The reaction Hf(NMe2)4 → C8H23HfN4* + H* (by C-H scission; Hf(NMe2)4 = tetrakis(dimethylamido)hafnium) at a full inhibitor layer of butanethiol (bound by BuSH → C4H9S* + ½ H2; 5.9 per nm²), less one molecule per cell, on bare Cu(100) (1.01 nm² cell, gas at 10 Pa) was studied in transition-state theory on rev-vdW-DF2//r²SCAN+rVV10 (remark: not checked against measurements; a higher saddle may lie on the way; the reference layer relaxed to a lower form; with estimated vibrations), where its Arrhenius activation energy of the reaction from the adsorbed state (250 °C) equals 2.91 eV, its log10 of the rate constant of the reaction from the adsorbed state in s⁻¹ (250 °C) equals -18.1 and its log10 of the reaction probability per collision (250 °C) equals -32.4.

The reaction ZrCp(NMe2)3 → C11H22N3Zr* + H* (by C-H scission; ZrCp(NMe2)3 = (cyclopentadienyl)tris(dimethylamido)zirconium) at a full inhibitor layer of butanethiol (bound by BuSH → C4H9S* + ½ H2; 6.1 per nm²), less one molecule per cell, on clean W(110) (A = 1.48 nm², P = 10 Pa) was studied in transition-state theory on r²SCAN+rVV10 (remark: not checked against measurements; from a constrained structure, not a true saddle; the reference layer relaxed to a lower form; with estimated vibrations), where its Arrhenius activation energy of the reaction from the adsorbed state (250 °C) equals 4.71 eV, its log10 of the prefactor of the reaction from the adsorbed state in s⁻¹ (250 °C) equals 8.0, its log10 of the rate constant of the reaction from the adsorbed state in s⁻¹ (250 °C) equals -37.4 and its log10 of the reaction probability per collision (250 °C) equals -51.4.